{"formula": "the reaction SiBr2I2* → SiBr2I* + I* on Si-terminated Mo5Si3(110)", "xc": "RPBE//rev-vdW-DF2", "remark": "a much lower path may exist; DFT didn't follow the whole path", "activation energy (E_a) relative to the adsorbed reactant state [eV]": 1.09, "transition-state level on the energy profile, with the gas-phase reactant as zero [eV]": 0.47}
{"formula": "ligand dissociation Ir(C2H4)(acac)* → acac* + Ir(C2H4)* on the (100) facet of Ir", "case": "acac: acetylacetonate", "xc": "optB88-vdW//rev-vdW-DF2", "remark": "the same calculation in rev-vdW-DF2 missed its lab check; the saddle is mainly another motion than the bond's breaking", "activation energy (E_a) relative to the adsorbed reactant state [eV]": 0.24}
{"formula": "N(CH3)2* → CH3NCH2* + H* on the Al-terminated NiAl(100) surface", "xc": "rev-vdW-DF2", "remark": "this method missed its lab check; the barrier may be too low, as DFT didn't follow the whole path", "activation energy (E_a) relative to the adsorbed reactant state [eV]": 0.85}
{"formula": "reaction Rh(cod)(Cp)* → Rh(cyclo[CH2CH2CHCHCH2CHCHCH])(Cp)* + H* on Rh(211) precovered with 7.3 CO per nm²", "case": "1.78 nm² cell, cod: 1,5-cyclooctadiene", "xc": "rev-vdW-DF2", "remark": "this method missed its lab check on clean surfaces' barriers; an adsorbate's ring lies on the surface, and has nearly left its metal; the barrier may be far too high, as the path may not begin at the reactant's lowest pose", "activation energy (E_a) relative to the adsorbed reactant state [eV]": 0.82}
{"formula": "dissociation of Al(Me-amd)Cl2* to Al(Me-amd)Cl* and Cl* on Al/Ru-terminated RuAl(110)", "case": "Me-amd: N,N'-dimethylacetamidinate", "xc": "optB88-vdW//rev-vdW-DF2", "remark": "the same calculation in rev-vdW-DF2 missed its lab check", "activation energy (E_a) relative to the adsorbed reactant state [eV]": 0.09, "transition-state level on the energy profile, with the gas-phase reactant as zero [eV]": -2.06}
{"formula": "reaction HI* → H* + I* on Ru(0001) precovered with 1.9 (Cp) per nm²", "case": "periodic surface cell of 1.59 square nanometres", "xc": "optB88-vdW//rev-vdW-DF2", "remark": "the same calculation in rev-vdW-DF2 missed its lab check on clean surfaces' barriers", "activation energy (E_a) relative to the adsorbed reactant state [eV]": 0.21, "reverse barrier height, E_b,rev, from products at infinite separation on the surface [eV]": 2.46}
{"formula": "the reaction MoO2(acac)2* → MoO(acac)2* + O* on Mo(110) precovered with 4.6 NH per nm²", "case": "1.75 nm² cell, acac: acetylacetonate", "xc": "optB88-vdW//rev-vdW-DF2", "remark": "the same calculation in rev-vdW-DF2 missed its lab check on clean surfaces' barriers; the barrier may be too high, as the path starts above the reactants' lowest state; the layer rearranges into a higher form than its reference, and a lower one may exist", "activation energy (E_a) relative to the adsorbed reactant state [eV]": 0.54, "transition-state level on the energy profile, with the gas-phase reactant as zero [eV]": -4.96}
{"formula": "reaction RhCl(CO)2* → RhCl(CO)* + CO* on Si-terminated MnP-type RhSi(011) (axes b < a < c) precovered with 7.6 Cl per nm²", "case": "periodic surface cell of 1.58 square nanometres", "xc": "rev-vdW-DF2", "remark": "this method missed its lab check on clean surfaces' barriers; the layer rearranges into a higher form than its reference, and a lower one may exist; an adsorbed state may be short-lived", "activation energy (E_a) relative to the adsorbed reactant state [eV]": 0.63}
{"formula": "cyclo[CH2CH2CH2CHCH](ads) → cyclo[CH2CH2CHCHCH](ads) + H(ads) on Ni/Si-terminated NiSi(010), axes ordered b < a < c", "xc": "RPBE//rev-vdW-DF2", "remark": "the saddle has no imaginary mode on a rigid slab; the barrier may be too low, as DFT didn't follow the whole path", "activation energy (E_a) relative to the adsorbed reactant state [eV]": 1.31, "transition-state level on the energy profile, with the gas-phase reactant as zero [eV]": 0.49}
{"formula": "reaction Al(N(CH3)2)3* → Al(N(CH3)2)2* + N(CH3)2* on Al-terminated θ-CuAl2(001) precovered with 15.9 Al per nm²", "case": "periodic surface cell of 1.83 square nanometres", "xc": "r2SCAN+rVV10//rev-vdW-DF2", "remark": "the same calculation in rev-vdW-DF2 missed its lab check on clean surfaces' barriers; an adsorbed state may be short-lived; the surface itself rearranges", "activation energy (E_a) relative to the adsorbed reactant state [eV]": 0.62}
{"formula": "reaction CoCp(CO)2* → Co(cyclo[CCHCHCHCH])(CO)2* + H* on Si-terminated CoSi2(111) precovered with 2.0 (Cp) per nm²", "case": "periodic surface cell of 1.49 square nanometres", "xc": "optB88-vdW//rev-vdW-DF2", "remark": "the same calculation in rev-vdW-DF2 missed its lab check on clean surfaces' barriers; the layer rearranges into a higher form than its reference, and a lower one may exist; the search may have missed a lower arrangement of the layer", "activation energy (E_a) relative to the adsorbed reactant state [eV]": 0.99, "transition-state level on the energy profile, with the gas-phase reactant as zero [eV]": -0.37, "E_TS(covered) − E_TS(clean), both relative to the gas phase [eV]": -0.01}
{"formula": "SiHCl3(ads) → SiCl3(ads) + H(ads) on TaSi2(10-12) (Si termination, Si precoverage 11.8 nm⁻²)", "case": "periodic surface cell of 1.53 square nanometres", "xc": "RPBE//rev-vdW-DF2", "remark": "the reactant is unbound in this method, so this means little", "activation energy (E_a) relative to the adsorbed reactant state [eV]": 0.56}
{"formula": "reaction Hf(MeCp)* → Hf(cyclo[C(CH2)CHCHCHCH])* + H* on Si-terminated HfSi(210) (axes b < c < a)", "xc": "rev-vdW-DF2", "remark": "this method missed its lab check; the barrier may be too low, as DFT didn't follow the whole path", "activation energy (E_a) relative to the adsorbed reactant state [eV]": 0.71}
{"formula": "the reaction SiF2(CH3)2* → SiF(CH3)2* + F* on Pt(111)", "xc": "r2SCAN+rVV10//rev-vdW-DF2", "remark": "the same calculation in rev-vdW-DF2 missed its lab check", "activation energy (E_a) relative to the adsorbed reactant state [eV]": 1.17, "transition-state level on the energy profile, with the gas-phase reactant as zero [eV]": 0.63}
{"formula": "SiCl2N(CH3)2* → SiClN(CH3)2* + Cl* on Si/Ti-terminated Ti5Si3(0001)", "xc": "rev-vdW-DF2", "remark": "this method missed its lab check; the program warned about an electronic state; the barrier may be too low, as DFT didn't follow the whole path", "activation energy (E_a) relative to the adsorbed reactant state [eV]": 0.88}
{"formula": "the reaction Hdmap* → dmap* + H* on Al/Cu-terminated η2-CuAl(001) (axes b < c < a)", "case": "Hdmap: 1-dimethylamino-2-propanol, dmap: 1-dimethylamino-2-propoxide", "xc": "RPBE//rev-vdW-DF2", "activation energy (E_a) relative to the adsorbed reactant state [eV]": 0.42, "transition-state level on the energy profile, with the gas-phase reactant as zero [eV]": 0.18}
{"formula": "the reaction WOCl4* → WCl4* + O* on Si-terminated tetragonal WSi2(112) precovered with 14.5 Si per nm²", "case": "1.24 nm² cell", "xc": "RPBE//rev-vdW-DF2", "remark": "the surface itself rearranges; the layer rearranges into a lower form than its reference; the barrier may be too high, as the path starts above the reactants' lowest state; the saddle has no imaginary mode on a rigid slab; the search may have missed a lower arrangement of the layer; further bonds break past the saddle", "activation energy (E_a) relative to the adsorbed reactant state [eV]": 0.52}
{"formula": "the reaction RhCl(CO)* → RhCl* + CO* on Al/Rh-terminated RhAl(110) precovered with 4.0 Cl per nm²", "case": "1.01 nm² cell", "xc": "RPBE//rev-vdW-DF2", "remark": "the layer rearranges into a higher form than its reference, and a lower one may exist; the barrier may be too high, as the path starts above the reactants' lowest state", "activation energy (E_a) relative to the adsorbed reactant state [eV]": 1.13}
{"formula": "reaction cyclo[CCHCHCHCHCH]* → cyclo[CCCHCHCHCH]* + H* on Si/Ti-terminated C54-TiSi2(131) (axes a < b < c)", "xc": "RPBE//rev-vdW-DF2", "activation energy (E_a) relative to the adsorbed reactant state [eV]": 1.02}
{"formula": "reaction CO* → C* + O* on Al-terminated γ-TiAl(110) precovered with 17.5 Al per nm²", "case": "periodic surface cell of 1.37 square nanometres", "xc": "r2SCAN+rVV10//rev-vdW-DF2", "remark": "the same calculation in rev-vdW-DF2 missed its lab check on clean surfaces' barriers; the slab's lower magnetic state isn't used", "activation energy (E_a) relative to the adsorbed reactant state [eV]": 0.08, "reverse barrier height, E_b,rev, from products at infinite separation on the surface [eV]": 1.90, "transition-state level on the energy profile, with the gas-phase reactant as zero [eV]": -0.62, "E_TS(covered) − E_TS(clean), both relative to the gas phase [eV]": 0.69}
{"formula": "reaction cyclo[C(CH3)CH2CH2CHCH]* → MeCpH* + H* on Si-terminated ZrSi2(021) (axes c < a < b)", "case": "MeCpH: 1-methylcyclopentadiene", "xc": "optB88-vdW//rev-vdW-DF2", "remark": "the same calculation in rev-vdW-DF2 missed its lab check", "activation energy (E_a) relative to the adsorbed reactant state [eV]": 1.21}
{"formula": "Al(acac)(CH3)* → Al(CH3)* + acac* step on the aluminum-terminated Ni2Al3(10-11) surface", "case": "acac: acetylacetonate", "xc": "optB88-vdW//rev-vdW-DF2", "remark": "the same calculation in rev-vdW-DF2 missed its lab check; the barrier may be too low, as DFT didn't follow the whole path; DFT didn't follow the whole path", "activation energy (E_a) relative to the adsorbed reactant state [eV]": 1.05}
{"formula": "the reaction Hf(NH2)I4* → Hf(NH2)I3* + I* on Hf/N-terminated HfN(100)", "xc": "RPBE//rev-vdW-DF2", "activation energy (E_a) relative to the adsorbed reactant state [eV]": 0.28}
{"formula": "the reaction Mo(NH3)Cp2* → Mo(NH2)Cp2* + H* on Mo/N-terminated β-Mo2N(001)", "xc": "optB88-vdW//rev-vdW-DF2", "remark": "the same calculation in rev-vdW-DF2 missed its lab check; an adsorbate's ring lies on the surface, and has nearly left its metal", "activation energy (E_a) relative to the adsorbed reactant state [eV]": 0.78}
{"formula": "the reaction CH3NH* → CH3* + NH* on Mo/Si-terminated tetragonal MoSi2(110)", "xc": "optB88-vdW//rev-vdW-DF2", "remark": "the same calculation in rev-vdW-DF2 missed its lab check", "activation energy (E_a) relative to the adsorbed reactant state [eV]": 1.59}
{"formula": "C2H4* dissociation to CH2CH* + H* on the (110) face of Al-terminated D0₂₃ (ZrAl3-type) ZrAl3", "xc": "RPBE//rev-vdW-DF2", "activation energy (E_a) relative to the adsorbed reactant state [eV]": 1.33, "transition-state level on the energy profile, with the gas-phase reactant as zero [eV]": 0.78}
{"formula": "bond cleavage in SiCl2N(CH3)2* yielding N(CH3)2* and SiCl2* on the Sc/Si-terminated (010) facet of ScSi (axes chosen so that c < a < b)", "xc": "optB88-vdW//rev-vdW-DF2", "remark": "the same calculation in rev-vdW-DF2 missed its lab check; further bonds break past the saddle", "activation energy (E_a) relative to the adsorbed reactant state [eV]": 0.87}
{"formula": "dissociative step Si2Cl6* → 2 SiCl3* on the Si-terminated Mo3Si(110) slab precovered to 8.9 Si nm⁻²", "case": "periodic surface cell of 1.35 square nanometres", "xc": "rev-vdW-DF2", "remark": "this method missed its lab check on clean surfaces' barriers; the path may rise further; only an estimate, as no saddle converged", "activation energy (E_a) relative to the adsorbed reactant state [eV]": 0.73, "transition-state level on the energy profile, with the gas-phase reactant as zero [eV]": 0.12}
{"formula": "the reaction PtCl2(CO)2* → PtCl(CO)2* + Cl* on Si-terminated PtSi(011) (axes b < a < c) precovered with 5.7 Cl per nm²", "case": "1.58 nm² cell", "xc": "optB88-vdW//rev-vdW-DF2", "remark": "the same calculation in rev-vdW-DF2 missed its lab check on clean surfaces' barriers; the saddle has no imaginary mode on a rigid slab; the surface itself rearranges; the saddle is mainly another motion than the bond's breaking", "activation energy (E_a) relative to the adsorbed reactant state [eV]": 1.45, "transition-state level on the energy profile, with the gas-phase reactant as zero [eV]": 0.87}